DFT results

amorphous phase of InGaZnO$_{4}$ (3 K/ps quench), In atom (neighbours O at 2.09, 2.13, 2.24, 2.26, 2.27 and 2.29 Å; nearest metal Ga at 3.07 Å; 4.62 Å from the defect) at an O vacancy (charge +1; the missing O was bonded to 3 In; nearest metals In at 1.8 Å, In at 2.3 Å, In at 2.4 Å, Ga at 2.9 Å and Ga at 3.5 Å)
functional: LAK on r²SCAN geometries
remark: a learned potential made the glass; it may ionize in a larger cell; this form is never the stable one in HSE06
s-projected atomic spin population (PAW sphere): 0.004 electrons
on-site p spin magnetisation within the PAW radius: 0.001 electrons
d-orbital spin population in the atom's PAW sphere: 0.000 electrons